Calculated properties

gas-phase fragmentation reaction [MoO2Cl(OH)]⁺ → [OH]⁺ + MoO2Cl by ωB97M-V//ωB97X-D3(BJ) (remark: not checked against measurements) → D(0 K) 6.22 eV
amorphous-phase InGaZnO4, O atom (bonded to 2 In and 2 Ga; 2.95 Å from the defect) at an O vacancy (charge +2; the missing O was bonded to 2 In, 1 Ga and 1 Zn; nearest metals Ga at 2.2 Å, Zn at 2.4 Å, In at 2.4 Å, In at 3.0 Å and Zn at 3.4 Å) by r²SCAN (remark: not checked against measurements; a learned potential made the glass; without the cell's charged background, about 0.2 eV higher per unit of positive charge; with the core hole its sign may differ) → initial-state ΔBE(O 1s) vs. the O mean in the defect-free film 0.02 eV, defect-induced initial-state shift in the O 1s binding energy of the same atom 0.01 eV
amorphous Ga-Zn oxide (Ga:Zn = 1:5), O atom (neighbours Zn at 1.97 Å (which has 4 O), Ga at 1.97 Å (5 O), Zn at 2.03 Å (5 O); 3.22 Å from the defect) at an O vacancy holding two H (charge 0; as two H on metals; the missing O was bonded to 2 Ga and 1 Zn; nearest metals Ga at 1.7 Å, Zn at 1.9 Å, Ga at 2.9 Å, Zn at 3.4 Å and Zn at 3.6 Å) by HSE06 ΔSCF on r2SCAN geometries (remark: not checked against measurements; a learned potential made the glass; includes a lasting rearrangement of the glass) → ΔEB(O 1s) with respect to the pristine-film O average -0.90 eV
gas-phase ion-pair dissociation e⁻ + PO2F → PO2⁺ + F⁻ + e⁻ by ωB97M-V//ωB97X-D3(BJ) (remark: not checked against measurements) → thermochemical threshold Eth(0 K) 12.62 eV
monoclinic HfO2 (P21/c), W on Hf's site, charge 0, spin 1, about C1 symmetry, nucleus: W with 7 O at 2.02 to 2.19 Å, part of the defect and with the most spin by PBEsol on HSE06 geometries → local spin population from Voronoi analysis 1.381 electrons
Mg and Sn co-doped wurtzite AlN (12.5% and 12.5% of cation sites, respectively), zero stress, one Al36Mg6Sn6N48 special quasirandom structure (SQS) by HSE06 (remark: the same calculation in r2SCAN+rVV10 missed its lab check) → εxx^∞ (x ⊥ c) 4.44, ε∞ parallel to c 4.64
β-Si3N4(10-10) with 3.0 × 10¹⁴ Cl atoms/cm² adsorbed on the previously clean surface, reaction HCl(g) → Cl(surface) + 1/2 H2(g), 1.32 nm² surface cell by rev-vdW-DF2//r2SCAN+rVV10 (remark: not checked against measurements; a rebuilt layer, which a real surface needn't reach) → average reaction energy from zero to this coverage -2.17 eV
gaseous TaF4(OMe2), name: (dimethyl ether)tetrafluorotantalum by ωB97M-V//ωB97X-D3(BJ) (remark: not checked against measurements) → adiabatic ionization energy 6.29 eV
nitrogen-on-oxygen substitutional defect in amorphous indium-gallium-zinc oxide (In:Ga:Zn molar ratio of 1:1:4), original O-site coordination: 1 Ga + 2 Zn at 1.82, 1.89 and 1.92 Å, respectively by HSE06 (remark: a learned potential made the glass; not checked against measurements, and a related check on crystals missed; one site in one model) → ε(+1/-1) − Ev 1.61 eV
gas-phase DI channel e⁻ + IrClBr2 → 2e⁻ + IrClBr⁺ + Br by ωB97M-V//ωB97X-D3(BJ) (remark: not checked against measurements; a ground state's spin is unsure) → thermochemical threshold Eth(0 K) 11.72 eV
one Si atom filling a monovacancy 1.5 Å beneath the W(100) surface by rev-vdW-DF2 (remark: this method missed its lab check on pure metals) → Si_W defect formation energy with chemical potentials from solid Si and solid W 0.45 eV, segregation energy relative to the equivalent site 4.6 Å below the surface (negative if this site is favored) -0.43 eV
calcium–rhodium neutral-atom pair in isolation, lowest state found, E_int/Vnn, with Vnn the nuclear repulsion energy by scalar-relativistic r2SCAN (remark: not checked against measurements) → φ(r = 0.25 Å) 0.181, φ(r = 0.3 Å) 0.145, φ(r = 0.35 Å) 0.115, φ(r = 0.4 Å) 0.0912, φ(r = 0.45 Å) 0.0739, φ(r = 0.5 Å) 0.0606